First-principles data

| crystal | system | theory | remark | result |
|---|---|---|---|---|
| low-cristobalite SiO₂ (101) facet terminated by single silanols at 4.9/nm² | C atom (in C6H15HfO3; bonded to 2 H, O and C; one of 3 alike) of the adsorbed product of the step O-H* + Hf(OEt)4 → O-Hf(OEt)3* + EtOH, θ = 0.61 nm⁻² | r²SCAN ΔSCF on r²SCAN+rVV10 geometries | not checked against measurements; the product may have lower forms | core-level C 1s binding-energy shift (relative to C bonded to 2 H, O and C in gaseous Hf(OEt)4) -0.12 eV |
| reduced-density amorphous InGaZnO₄ (ρ = 5.53 g cm⁻³) | O atom (bonded to 2 Ga and 1 Zn; 2.87 Å from the defect) at interstitial H (charge +1; as a hydroxyl; nearest metals Ga at 2.3 Å, Zn at 2.3 Å, Zn at 2.7 Å, Ga at 2.8 Å and In at 3.0 Å) | HSE06 on r²SCAN geometries | such values missed their lab check; a learned potential made the glass | C_Q (e²qQ/h) of ¹⁷O 5.57 MHz |